Calculated properties

compound, symmetry, theory, result
K3V(O2)4, I-42m, r2SCAN, formation energy -1.43 eV/atom
Cs2ZnSb4O8, P-4, r2SCAN, magnetic moment per atom 0.00 μ_B/atom
At1 Cd1 I1 O6, "P212121, orthorhombic", r2SCAN+D4, low-frequency dielectric constant 15.6
C3 Ir3 La4, "Immm, orthorhombic", "a learned potential, which relaxed it where DFT didn't", MLIP-optimized volume 21.71 Å3/atom; ML-potential formation energy at its own relaxed geometry -0.394 eV/atom; energy above hull after MLIP-only relaxation 104 meV atom⁻¹
AgNO3·H2O, "C2, monoclinic", r2SCAN, electron effective mass 1.18 m0
O4 Th1 Ti1, "I41/a, tetragonal", "r2SCAN, of the electrons alone, at long wavelengths", optical index n 2.191; birefringence 0.076
K1 Rb1 Se1, "Pnma, orthorhombic", r2SCAN+rVV10, magnetic moment per atom 0.00 μ_B/atom
Pd5IrTe4, C2, "r2SCAN+rVV10, from the optical spectrum", ħω_p (Drude) 2.96 eV